First-principles data

| formula | system | functional | remark | (+1/0) charge transition level above the VBM of monolayer WSe2 [eV] | transition level below conduction band of monolayer WSe2 (+1/0) [eV] | trap energy ET − EV for the +1/0 transition, with respect to the a-HfO2 valence band [eV] | (+1/0) charge transition level below the CBM of amorphous HfO2 [eV] | (0/-1) charge transition level above the VBM of monolayer WSe2 [eV] | transition level below conduction band of monolayer WSe2 (0/-1) [eV] |
|---|---|---|---|---|---|---|---|---|---|
| interstitial H near the interface of amorphous HfO2 on monolayer WSe2 | 0.4 Å into the monolayer WSe2 from interface 1, bonded to 1 O at charge +1, bonded to 1 Hf at charge -1 | HSE06+D3(BJ) | one site in one model; one charge is only metastable; its depth differs with its charge; this method missed its lab check | 2.78 | -1.03 | 5.15 | 0.41 | -0.14 | 1.89 |